Calculated properties

LiCeOSe (P4/nmm) by r2SCAN meta-GGA -> electrons per atom (filled shells, Ce 5d) 1.2, band centre from the valence band top (filled shells, Ce 5d) -4.91 eV, electrons per atom (filled shells, Ce 4f) 1.2, band centre from the valence band top (filled shells, Ce 4f) -0.51 eV, electrons per atom (filled shells, O 2p) 4.7, band centre from the valence band top (filled shells, O 2p) -4.78 eV
hexagonal C3 Ga1 Nb4 (P6_3/mmc) by r2SCAN meta-GGA -> electrons per atom (filled shells, Nb 4d) 4.0, band centre from the Fermi level (filled shells, Nb 4d) -3.99 eV, electrons per atom (filled shells, Ga 4s) 1.1, band centre from the Fermi level (filled shells, Ga 4s) -6.66 eV, electrons per atom (filled shells, Ga 4p) 2.1, band centre from the Fermi level (filled shells, Ga 4p) -3.19 eV
tetragonal Ga1 Ni1 Pd1 Zn1 (P4mm) by r2SCAN meta-GGA -> electrons per atom (filled shells, Ga 4s) 1.1, band centre from the Fermi level (filled shells, Ga 4s) -7.76 eV, electrons per atom (filled shells, Ga 4p) 2.5, band centre from the Fermi level (filled shells, Ga 4p) -4.47 eV
monoclinic Ga2 Mn1 Na2 O6 (C2/m) by r2SCAN+U -> electrons per atom (filled shells, O 2p) 5.0, band centre from the valence band top (filled shells, O 2p) -2.09 eV